Calculated properties

compound  system  method  remark  quadrupole coupling C_Q of ¹⁷O [MHz]  field-gradient asymmetry η
reduced-density amorphous InGaZnO4 (ρ = 4.75 g cm⁻³)  O atom (bonded to 1 In and 2 Ga at 1.89 to 2.12 Å), undefected host, quenched structure no. 5  r2SCAN meta-GGA  such values missed their lab check; a learned potential made the glass  4.95  0.13